compound; case; functional; remark; result
polar orthorhombic (Pca21) HfO2; (001) film at +3% biaxial strain, uniform polarization reversal through the tetragonal structure; PBEsol; "not checked against measurements; the tetragonal structure is no minimum here, so the path may pass by others"; c-axis spontaneous polarization, half the polarization change on switching 42.1 μC/cm²
wurtzite Ga0.75Sc0.25N:O with 12.5% anion-site substitution and 4.17% of cation sites vacant for charge compensation; stress-free, one quasi-random Ga34Sc12N42O6 cell, uniform polarization reversal through the layered hexagonal structure; LDA; -; c-axis spontaneous polarization, half the polarization change on switching 111.6 μC/cm²
wurtzite GaN in which Zn replaces 6.25% of the cations and 2.08% of the N sites are left vacant for charge compensation; stress-free, one quasi-random Ga45Zn3N47 cell, uniform polarization reversal through the layered hexagonal structure; LDA; -; c-axis spontaneous polarization, half the polarization change on switching 133.2 μC/cm²
AlN (wurtzite), Sc content 16.7% of cation sites; (0001) film at +3% biaxial strain, one quasi-random Al40Sc8N48 cell, uniform polarization reversal through the layered hexagonal structure; LDA; -; c-axis spontaneous polarization, half the polarization change on switching 103.7 μC/cm²
Al0.75Sc0.25N (wurtzite), Y content 16.7% of cation sites; (0001) film at +2% biaxial strain, one quasi-random Al28Sc12Y8N48 cell, uniform polarization reversal through the layered hexagonal structure; LDA; -; c-axis spontaneous polarization, half the polarization change on switching 80.8 μC/cm²
GaN (wurtzite), Y content 33.3% of cation sites; (0001) film at -1% biaxial strain, one quasi-random Ga32Y16N48 cell, uniform polarization reversal through the layered hexagonal structure; PBEsol; -; c-axis spontaneous polarization, half the polarization change on switching 111.6 μC/cm²
B4-type ZnO with 50% of its cation sites occupied by Mg, columnar dopant ordering along the c axis; stress-free, Zn24Mg24O48 cell, uniform polarization reversal through the layered hexagonal structure; r2SCAN+rVV10; -; "c-axis spontaneous polarization, half the polarization change on switching 80.8 μC/cm²; mean anion travel with respect to the cation sublattice 1.178 Å; path-averaged Z* per anion -2.01 e"
GaN (wurtzite), Sc content 25% of cation sites; (0001) film at +2% biaxial strain, one quasi-random Ga36Sc12N48 cell, uniform polarization reversal through the layered hexagonal structure; PBEsol; -; c-axis spontaneous polarization, half the polarization change on switching 111.7 μC/cm²
wurtzite GaN with B on 4.17% of the cation sites; stress-free, one quasi-random Ga46B2N48 cell, uniform polarization reversal through the layered hexagonal structure; LDA; -; c-axis spontaneous polarization, half the polarization change on switching 139.0 μC/cm²
wz-GaN with Sc on 41.7% of all cation sites, added plane by plane to adjacent (0001) layers; stress-free, Ga28Sc20N48 cell, uniform polarization reversal through the layered hexagonal structure; PBEsol; -; c-axis spontaneous polarization, half the polarization change on switching 117.6 μC/cm²
wurtzite Al0.67Sc0.33N with B on 12.5% of the cation sites; stress-free, one quasi-random Al26Sc16B6N48 cell, uniform polarization reversal through the layered hexagonal structure; PBEsol; -; c-axis spontaneous polarization, half the polarization change on switching 99.7 μC/cm²
wurtzite GaN with Sc on 33.3% of the cation sites; (0001) film at -2% biaxial strain, one quasi-random Ga32Sc16N48 cell, uniform polarization reversal through the layered hexagonal structure; LDA; -; c-axis spontaneous polarization, half the polarization change on switching 129.2 μC/cm²